* Ag<sub>2</sub>F<sub>5</sub> in #12: r²SCAN conduction-band effective mass 1.60 m_0
* Bi<sub>2</sub>Ag<sub>3</sub>Ba in #12: r2SCAN+rVV10 density of states at the Fermi level with spin-orbit coupling 0.26 per eV per atom
* Hg3GaBr in C2: r2SCAN+rVV10 density of states at the Fermi level 0.21 per eV per atom
* Al<sub>2</sub>Au<sub>3</sub>Ba in #63: r²SCAN product of resistivity and electron mean free path along the least favourable axis 30.0 ×10⁻¹⁶ Ω m²
* W<sub>3</sub>Ta<sub>5</sub> in #123: r²SCAN L* (CIELAB colour) 77, CIELAB a* (+ red, − green) -1, CIE b* 2, CIELAB chroma C* 2
* RbYSe2 in R-3m: r2SCAN+rVV10 hole effective mass in the ab plane 0.52 m_0, effective mass of holes in the c direction 3.5 m_0
* Ga<sub>2</sub>GeV<sub>12</sub>S<sub>24</sub> in #44: r²SCAN formation energy relative to the convex hull 2 meV/atom, energy of cohesion 4.60 eV atom⁻¹, mass per unit volume 3.83 g/cm^3
* AlZn<sub>5</sub> in #123: r²SCAN wavelength of the reflectance dip 520 nm, reflectance at the dip 77 %
* NiY<sub>6</sub>Te<sub>5</sub> in #12: r2SCAN+rVV10 density of states at the Fermi level with spin-orbit coupling 0.27 per eV per atom
* La2MgZnTe5 in Cmc21: r2SCAN+rVV10 energy offset between the first and second valence bands 0.05 eV
* OsNa<sub>2</sub>K<sub>3</sub>O<sub>6</sub> in #12: HSE calculated minimum direct band gap 1.39 eV
* CuNi<sub>2</sub>La<sub>2</sub> in #127: r²SCAN product of resistivity and electron mean free path along the least favourable axis 15.6 ×10⁻¹⁶ Ω m²
* Na<sub>2</sub>H<sub>6</sub>TeO<sub>10</sub>S in #9: r²SCAN electric field gradient (EFG) V<sub>zz</sub> at tellurium nuclei -4.84 ×10²¹ V/m², asymmetry parameter of the electric field gradient at Te 0.63, electric field gradient (EFG) V<sub>zz</sub> at sulfur nuclei 1.20 ×10²¹ V/m², asymmetry parameter of the electric field gradient at S 0.82, modulus of the sulfur nuclear quadrupole coupling e²Qq/h 2.01 MHz, highest S NQR frequency 1.11 MHz
* PdSe<sub>2</sub>S<sub>4</sub>Cl<sub>2</sub> in #2: r2SCAN+rVV10 per-atom electron population of the occupied Pd(4d) states 8.9, band center ε_4d − E<sub>VBM</sub> of occupied Pd states -2.25 eV, per-atom electron population of the occupied Se(4p) states 3.8, per-atom electron population of the occupied S(3p) states 4.1, per-atom electron population of the occupied Cl(3p) states 5.5, band center ε_3p − E<sub>VBM</sub> of occupied Cl states -2.45 eV
* SnAuAgLa in #216: r²SCAN real part of the relative permittivity at 633 nm -9.9, imaginary permittivity ε″ at 633 nm 9.7
* C<sub>30</sub>H<sub>22</sub>Br<sub>8</sub>Cd<sub>2</sub>N<sub>4</sub>O<sub>12</sub> in #2: r2SCAN+rVV10 per-atom electron population of the occupied N(2p) states 3.5, band center ε_2p − E<sub>VBM</sub> of occupied N states -5.00 eV, per-atom electron population of the occupied H(1s) states 0.6, band center ε_1s − E<sub>VBM</sub> of occupied H states -6.23 eV, per-atom electron population of the occupied Cd(4d) states 10, band center ε_4d − E<sub>VBM</sub> of occupied Cd states -6.55 eV
* Rh2PtZn in Cm: r²SCAN product of resistivity and electron mean free path along the least favourable axis 14.7 ×10⁻¹⁶ Ω m²
* InCuHfMg in #99: r²SCAN per-atom electron population of the occupied In(5p) states 2.6, centre of gravity of the occupied In 5p states with respect to the Fermi energy -3.05 eV
* CoFe<sub>2</sub> in #65: r²SCAN (remark: metallic, and in good metals electrons carry most of the heat) κ<sub>e</sub> at room temperature (Wiedemann–Franz, PBEsol) 230 W m-1 K-1, ratio of bulk modulus to shear modulus 1.75, longitudinal wave speed c<sub>L</sub> 6.50 km/s, shear wave velocity 3.70 km/s, mean sound velocity v<sub>m</sub> 4.11 km/s, θ<sub>D</sub> 544 K, κ<sub>min</sub> 1.5 W m-1 K-1
* CsGeTaS5 in P-1: r2SCAN+rVV10 effective mass of holes at an angle of 18° to [01−1] 0.97 m_0, hole effective mass m<sub>h</sub>* at 19° from [100] 2.7 m_0, effective mass of holes at an angle of 18° to [011] 5.0 m_0
* LaY2Ir2PtZn3 in Amm2: r²SCAN σ<sub>abs</sub>/V for a small spherical nanoparticle in water at λ = 400–700 nm 15 μm²/μm³, σ<sub>abs</sub>/V for a small spherical nanoparticle in water at λ = 700–1350 nm 4.5 μm²/μm³
* SnHfS<sub>2</sub> in #166: r²SCAN C<sub>11</sub> 111 GPa, C<sub>12</sub> 33.8 GPa, C<sub>13</sub> 17.6 GPa, C<sub>33</sub> 133 GPa, C<sub>44</sub> 6.2 GPa, C<sub>14</sub> -1.7 GPa
* Ba6Bi2SbN in P21/c: r2SCAN shifted to the HSE06 gap + spin-orbit coupling static refractive index n(0) 3.08, high-frequency dielectric constant 9.47, refractive index n (λ = 589 nm) 3.69, long-wavelength Δn 0.127, optical birefringence at 589 nm 0.217, E<sub>onset</sub> (direct absorption, α = 1/μm) 1.16 eV
* AgYCa<sub>2</sub> in #99: r²SCAN density of states at the Fermi level 0.60 per eV per atom
* AcCe<sub>2</sub>Rb<sub>3</sub>Te<sub>6</sub> in #12: HSE calculated bandgap energy 2.36 eV
* Ni<sub>4</sub>NaS<sub>2</sub> in #65: r²SCAN heat of formation -0.47 eV atom⁻¹
* Ni<sub>9</sub>TaSb<sub>2</sub> in #123: r²SCAN avg. Bader charge (Ta) 1.36 e, avg. Bader charge (Ni) -0.20 e, avg. Bader charge (Sb) 0.24 e
* CrPb<sub>3</sub>O<sub>6</sub> in #36: r2SCAN+rVV10 conduction-band effective mass 1.90 m_0
* MoW<sub>2</sub>S<sub>6</sub> in #156: r2SCAN+rVV10 electron effective mass in the ab plane 0.48 m_0
* C<sub>20</sub>H<sub>16</sub>Br<sub>2</sub> in #2: r2SCAN+rVV10 shifted to the HSE06 gap static refractive index n(0) 1.88, high-frequency dielectric constant 3.54, refractive index n (λ = 589 nm) 1.95, long-wavelength Δn 0.353, optical birefringence at 589 nm 0.421, reciprocal dispersive power 17
* Gd2V2O7 in C2: r2SCAN+U shifted to the HSE06 gap calculated absorption onset energy minus bandgap 0.19 eV, E<sub>onset</sub> (direct absorption, α = 10/μm) 2.63 eV, direct contribution to the absorption coefficient at 589 nm 0.00 per μm, theoretical maximum power conversion efficiency of a 0.5 μm thick solar cell from direct absorption 8.3 %
* ordered Mg<sub>0.5</sub>Cd<sub>0.5</sub>Br<sub>2</sub> in #12: r2SCAN+rVV10 shifted to the HSE06 gap static refractive index n(0) 1.92, high-frequency dielectric constant 3.68, refractive index n (λ = 589 nm) 1.96, long-wavelength Δn 0.039, optical birefringence at 589 nm 0.043, reciprocal dispersive power 30